Simulation summary

β-Ga2O3 (C2/m) with Mo on 8.33% of the Ga sites (3.2×10²¹ cm⁻³), periodic array of neutral dopants, site beside 6 O, at the undoped r2SCAN lattice, no spin-orbit coupling | TASK on r²SCAN geometries (remark: not checked against measurements) | mean energy of the minority-spin Mo d level in the conduction band (above the valence band edge) 6.50 eV | bottom of the minority-spin Mo d level in the conduction band (above the valence band edge) 6.15 eV | top of the minority-spin Mo d level in the conduction band (above the valence band edge) 6.90 eV | occupancy of the minority-spin Mo d level in the conduction band 0.0 % | share on Mo of the minority-spin Mo d level in the conduction band 77 %
Ia-3 phase of In2O3 in which molybdenum substitutes for 6.25% of the indium atoms (1.9×10²¹ dopants per cm³), neutral dopant in a periodic supercell, site coordinated by 6 O, undoped r2SCAN lattice parameters, site symmetry -3, without SOC | LAK on r²SCAN geometries (remark: not checked against measurements; another form is close in energy, and other methods may prefer it; dopant states pin the Fermi level, so the carrier count is an estimate) | mean energy of the minority-spin Mo d level in the conduction band (above the valence band edge) 5.53 eV | bottom of the minority-spin Mo d level in the conduction band (above the valence band edge) 5.14 eV | top of the minority-spin Mo d level in the conduction band (above the valence band edge) 6.07 eV | occupancy of the minority-spin Mo d level in the conduction band 0.0 % | share on Mo of the minority-spin Mo d level in the conduction band 58 %
Mo-substituted beta-Ga2O3 (C2/m, Ga-site fraction 2.5%, dopant concentration 9.5×10²⁰ cm⁻³), ordered neutral dopants, site CN = 6 (O neighbors), undoped-host lattice (r2SCAN), w/o SOC | TASK on r²SCAN geometries (remark: not checked against measurements) | mean energy of the minority-spin Mo d level in the conduction band (above the valence band edge) 6.43 eV | bottom of the minority-spin Mo d level in the conduction band (above the valence band edge) 6.17 eV | top of the minority-spin Mo d level in the conduction band (above the valence band edge) 6.75 eV | occupancy of the minority-spin Mo d level in the conduction band 0.0 % | share on Mo of the minority-spin Mo d level in the conduction band 71 %